First-principles data

Task: estimate the TASK result for an O dangling bond (backed by one Si) near the interface of SiO2 on Si(111) (model 2) (0.7 Å into the amorphous SiO2 from interface 2) (remark: one site in one model; shallow levels aren't counted).
Answer: preferred charge state for a Fermi level at the Si valence-band edge 0.00 e and defect charge state with the Fermi level at the Si conduction band edge -1 e

Q: What does HSE06 give for interstitial H near the interface of Si4O5N2 on Si(001) (5.5 Å into the Si from interface 1, bonded to 2 Si at charge +1, bonded to 1 Si at charge -1) (remark: one site in one model; shallow levels aren't counted; its depth differs with its charge)?
A: The preferred charge state for a Fermi level at the Si valence-band edge is 1 e and the defect charge state with the Fermi level at the Si conduction band edge is -1 e.

Q: What does r2SCAN give for an O vacancy near the interface of Hf0.5Zr0.5O2/SiO2 on Si(001) (4.7 Å into the amorphous Hf0.5Zr0.5O2 from interface 3, the second interface of SiO2 with Hf0.5Zr0.5O2, at a site bonded to 2 Hf + 1 Zr) (remark: one site in one model; shallow levels aren't counted; includes a wider rearrangement of the stack; a lower structure may be missing)?
A: The preferred charge state for a Fermi level at the Si valence-band edge is 2 e and the defect charge state with the Fermi level at the Si conduction band edge is 0.00 e.

Task: estimate the TASK result for a Si dangling bond (backed by three Si, a centre of the Pb family) near the interface of (001) silicon with a Si2N2O overlayer (0.9 Å into the Si from interface 1) (remark: one site in one model; shallow levels aren't counted).
Answer: preferred charge state for a Fermi level at the Si valence-band edge 0.00 e and defect charge state with the Fermi level at the Si conduction band edge -1 e

Task: estimate the HISS result for interstitial H near the HfO2/Si(001) interface (3.7 Å into the Si from interface 1, the upper (001) face of Si against HfO2, bonded to 2 Si at charge +1, bonded to 1 Si at charge -1) (remark: one site in one model; shallow levels aren't counted; its depth differs with its charge).
Answer: preferred charge state for a Fermi level at the Si valence-band edge 1 e and defect charge state with the Fermi level at the Si conduction band edge -1 e

Q: What does r2SCAN give for nitrogen vacancy near the interface of silicon (001) with Si3N4 (4.3 Å into the amorphous Si3N4 from interface 2, at a site bonded to 3 Si) (remark: one site in one model; shallow levels aren't counted)?
A: The preferred charge state for a Fermi level at the Si valence-band edge is 1 e and the defect charge state with the Fermi level at the Si conduction band edge is 0.00 e.

Q: What does HISS give for a Si dangling bond (backed by three Si) near the interface of HfO2/SiO2 on Si(001) (model 2) (0.6 Å into the Si from interface 4, the lower (001) face of Si against SiO2) (remark: one site in one model; shallow levels aren't counted)?
A: The preferred charge state for a Fermi level at the Si valence-band edge is 0.00 e and the defect charge state with the Fermi level at the Si conduction band edge is -1 e.

Task: estimate the HISS result for a silicon dangling bond with three silicon back bonds near the interface of Al2O3 on SiO2/Si(001) (0.7 Å into the Si from interface 4, the lower (001) face of Si against SiO2) (remark: one site in one model; shallow levels aren't counted).
Answer: preferred charge state for a Fermi level at the Si valence-band edge 1 e and defect charge state with the Fermi level at the Si conduction band edge -1 e

Task: estimate the TASK result for a silicon dangling bond with three silicon back bonds near the interface of ZrO2 on SiO2/Si(001) (0.6 Å into the Si from interface 1, the upper (001) face of Si against SiO2) (remark: one site in one model; shallow levels aren't counted).
Answer: preferred charge state for a Fermi level at the Si valence-band edge 0.00 e and defect charge state with the Fermi level at the Si conduction band edge -1 e